DFT results

According to r2SCAN, Ta on Si's site in ZrSi2 [Cmcm] (the lowest of the inequivalent sites) (remark: not checked against measurements) has a solution energy of Ta relative to bulk Ta and bulk Si of 1.60 eV. At the r2SCAN ΔSCF on HSE06 geometries level, an O atom (bonded to 1 Si at 1.64 Å and 2 Hf at 2.14 to 2.20 Å; 2.4 Å from the defect's centre; 0.6 Å into the amorphous SiO2 from the SiO2/HfO2 interface nearest the channel's upper face) at an O vacancy (charge 0; 1.5 Å into the amorphous HfO2 from the SiO2/HfO2 interface nearest the channel's upper face) in a stack of HfO2/SiO2 bilayer on (110) silicon (remark: atoms' shifts narrowly missed their lab check; one small model of the interface) shows an O 1s CLS vs. the average BE in the interior of the defect-free a-SiO2 layer atop the channel of -0.25 eV. At the r2SCAN with half a core hole level, an O atom (neighbours Ga at 1.91 Å (which has 5 O), Ga at 1.92 Å (5 O), Zn at 2.02 Å (5 O); 2.94 Å from the defect) at an O vacancy (charge 0; the missing O was bonded to 2 Ga and 2 Zn; nearest metals Ga at 1.5 Å, Ga at 1.7 Å, Zn at 2.5 Å, Zn at 2.6 Å and Ga at 3.3 Å) in amorphous gallium zinc oxide with an atomic Ga:Zn ratio of 5:1 (1 eV smearing, energy calibration from the experimental ZnO peak position) (remark: such values missed their lab check; a learned potential made the glass) shows a leading-edge position of the O K-edge XAS at σ_abs = 0.25 Mb of 531.68 eV, an intensity-weighted mean energy of the O K-edge absorption (528–548 eV) of 539.21 eV, an O K-edge XAS peak position (1st of 3 peaks) of 535.2 eV, an O K-edge photoabsorption peak location (no. 2 of 3) of 539.4 eV and an O K-edge XAS peak energy E_peak (3rd of 3) of 542.0 eV. At the LAK on r2SCAN geometries level, an In atom (bonded to 5 O at 2.07 to 2.27 Å) in amorphous indium gallium oxide with an atomic In:Ga ratio of 1:2 (pristine, quenched model 7) (remark: such values missed their lab check, which had only other elements; a learned potential made the glass) shows a ¹¹⁵In NMR quadrupolar coupling parameter C_Q of 298 MHz. At the r2SCAN with HSE06 band edges level, an interstitial Si atom (Si_i) in cubic Zn3MgSe4 [P-43m] (alloy with an ordered atomic arrangement) (remark: a lower state may be missing; a charge may not be stable; the host's gap may be too narrow) shows an E(0/−) - E_VBM of 2.61 eV and an E_CBM - E(0/−) of 0.03 eV. According to r2SCAN, a free-standing 0.8 nm thick (100) film of tetragonal CuAl2 (copper dialuminide) [I4/mcm] (ordered nitrogen adsorption at 3.5 atoms/nm² on the upper face of a slab of 8 atomic planes, each side ending in Al initially 1.09 Å from the Al plane beneath) (remark: partly reconstructed from the ideal cut) has a z(N) − z(highest film atom) of -1.11 Å and a shortest N–Al adsorbate–substrate distance of 1.85 Å. According to HISS, vacant O site in amorphous In–Ga–Zn oxide (In:Ga:Zn = 2:1:2) (electron chemical potential at the CBM, ½O2 as the reservoir) (remark: a learned potential made the glass; not checked against measurements) has a SD over samples of E_f,min + E_m,LR, q = +2 of 0.15 eV. According to LAK on r2SCAN geometries, cubic BN (F-43m) doped with S on 3.12% of the N sites (2.7×10²¹ cm⁻³) (periodic charge-neutral doping, pristine r2SCAN lattice constants, SOC not included) (remark: not checked against measurements) has a dopant scattering strength for electrons 0.00 eV from the band edge at scattering vector 1.74 Å⁻¹, as rms matrix element times cell volume of 11 eV Å³. At the HSE06 on r2SCAN geometries level, an O atom (of a hydroxyl; neighbours Ga at 1.94 Å (which has 5 O), Ga at 2.02 Å (5 O); H at 0.974 Å; 0.97 Å from the defect) at interstitial H (charge +1; as a hydroxyl; nearest metals Ga at 2.4 Å, Ga at 2.5 Å, Ga at 2.9 Å, In at 3.0 Å and Ga at 3.1 Å) in amorphous In-Ga oxide (In:Ga = 1:5) (remark: such values missed their lab check; a learned potential made the glass; includes a lasting rearrangement of the glass) shows a C_Q(¹⁷O) of -5.88 MHz and an asymmetry η_Q of the quadrupole coupling tensor of 0.70. According to finite-field PBEsol, those unreacted Ge-H bonds that were held in place (6 per cell) around the step Ge-H* + HfCl4 → Ge-HfCl3* + HCl on H-terminated Ge(100)-(2×1) (one H per dimer atom) (slab model with a cell area of 1.3 nm²) (remark: not checked against measurements; the product may have lower forms; each bond is taken as a local mode) has an integrated molar absorption coefficient summed over their IR stretching bands (after the step, field normal to the surface) of 79 km/mol. At the r2SCAN on r2SCAN+rVV10 geometries level, an N atom (in C12H30N4W; bonded to 2 C and W, and to Hf of the surface; N-C 1.47 to 1.48 Å, N-W 2.17 Å, N-surface Hf 2.47 Å) of reacted W(NtBu)2(NMe2)2 (turned into C12H31N4OW (with OH from the slab, on Hf and O)) on hydroxylated monoclinic HfO2(-111), with 2.3 terminal OH and 2.3 bridging OH per nm² (coverage 0.57 per nm²) (remark: other products may be lower) shows a net Bader charge of the nitrogen atom in the ground state of -1.26 e, a N Bader charge (core-hole state, incl. hole charge) of -1.19 e and a Bader electrons gained by the adsorbate upon core-hole creation (overestimates the charge transfer) of 0.20. According to ωB97M-V//ωB97X-D3(BJ), the gas-phase dissociative ionization e⁻ + CrO2H(NMe2) → CrO2H⁺ (rearranged) + NMe2 + 2 e⁻ (remark: not checked against measurements; unsure, as CCSD(T) disagrees; the double hybrid and the other functionals disagree) has a reaction threshold energy from thermochemistry at 0 K of 10.13 eV.